DFT results

the gas-phase protolysis RuClF(CO)3 + HF → RuF2(CO)3 + HCl; collision-limit rate theory on ωB97M-V//ωB97X-D3(BJ) (remark: this method missed its lab check on rates; no saddle was found, and the real rate may be far lower); log10 of an upper bound on the reaction probability per collision (100 °C, high-pressure limit) -7.6; log10 of an upper bound on the reaction probability per collision (200 °C, high-pressure limit) -6.0; log10 of an upper bound on the reaction probability per collision (300 °C, high-pressure limit) -5.0; log10 of an upper bound on the reaction probability per collision (400 °C, high-pressure limit) -4.3
gas-phase ligand exchange ScCp2Cl + Al(CH3)3 → Sc(CH3)Cp2 + Al(CH3)2Cl; collision-limit rate theory on ωB97M-V//ωB97X-D3(BJ) (remark: not checked against measurements; no saddle was found, and the real rate may be far lower); log10 of an upper bound on the reaction probability per collision (100 °C, high-pressure limit) -8.3; log10 of an upper bound on the reaction probability per collision (200 °C, high-pressure limit) -6.5; log10 of an upper bound on the reaction probability per collision (300 °C, high-pressure limit) -5.3; log10 of an upper bound on the reaction probability per collision (400 °C, high-pressure limit) -4.4
gas-phase ligand exchange between WH(O)2Cl and BH3 to form WH2(O)2 and BH2Cl; collision-limit rate theory on ωB97M-V//ωB97X-D3(BJ) (remark: not checked against measurements; no saddle was found, and the real rate may be far lower; the pair may be trapped as a complex); log10 of an upper bound on the reaction probability per collision (100 °C, high-pressure limit) -6.9; log10 of an upper bound on the reaction probability per collision (200 °C, high-pressure limit) -5.4; log10 of an upper bound on the reaction probability per collision (300 °C, high-pressure limit) -4.5; log10 of an upper bound on the reaction probability per collision (400 °C, high-pressure limit) -3.8
the gas-phase protolysis Ga(NH2)F2 + NH3 → Ga(NH2)2F + HF; collision-limit rate theory on ωB97M-V//ωB97X-D3(BJ) (remark: this method missed its lab check on rates; no saddle was found, and the real rate may be far lower; the pair may be trapped as a complex); log10 of an upper bound on the reaction probability per collision (100 °C, high-pressure limit) -5.6; log10 of an upper bound on the reaction probability per collision (200 °C, high-pressure limit) -4.3; log10 of an upper bound on the reaction probability per collision (300 °C, high-pressure limit) -3.4; log10 of an upper bound on the reaction probability per collision (400 °C, high-pressure limit) -2.8
gas-phase ligand exchange between ZrH2F2 and AlH3 to form ZrH3F and AlH2F; collision-limit rate theory on ωB97M-V//ωB97X-D3(BJ) (remark: not checked against measurements; no saddle was found, and the real rate may be far lower; the pair may be trapped as a complex); log10 of an upper bound on the reaction probability per collision (100 °C, high-pressure limit) -7.1; log10 of an upper bound on the reaction probability per collision (200 °C, high-pressure limit) -5.5; log10 of an upper bound on the reaction probability per collision (300 °C, high-pressure limit) -4.5; log10 of an upper bound on the reaction probability per collision (400 °C, high-pressure limit) -3.8
Ti(NH2)F3 + NH3 → Ti(NH2)2F2 + HF (gas-phase protonolysis); collision-limit rate theory on ωB97M-V//ωB97X-D3(BJ) (remark: this method missed its lab check on rates; no saddle was found, and the real rate may be far lower); log10 of an upper bound on the reaction probability per collision (100 °C, high-pressure limit) -14.1; log10 of an upper bound on the reaction probability per collision (200 °C, high-pressure limit) -11.2; log10 of an upper bound on the reaction probability per collision (300 °C, high-pressure limit) -9.2; log10 of an upper bound on the reaction probability per collision (400 °C, high-pressure limit) -7.8
gas-phase ligand exchange between HfH2F2 and AlH3 to form HfH3F and AlH2F; collision-limit rate theory on ωB97M-V//ωB97X-D3(BJ) (remark: not checked against measurements; no saddle was found, and the real rate may be far lower; the pair may be trapped as a complex); log10 of an upper bound on the reaction probability per collision (100 °C, high-pressure limit) -7.2; log10 of an upper bound on the reaction probability per collision (200 °C, high-pressure limit) -5.6; log10 of an upper bound on the reaction probability per collision (300 °C, high-pressure limit) -4.6; log10 of an upper bound on the reaction probability per collision (400 °C, high-pressure limit) -3.9
Nb(NH2)2F3 + NH3 → Nb(NH2)3F2 + HF (gas-phase protonolysis); collision-limit rate theory on ωB97M-V//ωB97X-D3(BJ) (remark: this method missed its lab check on rates; no saddle was found, and the real rate may be far lower; a second search found a slower path, over a saddle); log10 of an upper bound on the reaction probability per collision (100 °C, high-pressure limit) -12.9; log10 of an upper bound on the reaction probability per collision (200 °C, high-pressure limit) -10.3; log10 of an upper bound on the reaction probability per collision (300 °C, high-pressure limit) -8.5; log10 of an upper bound on the reaction probability per collision (400 °C, high-pressure limit) -7.3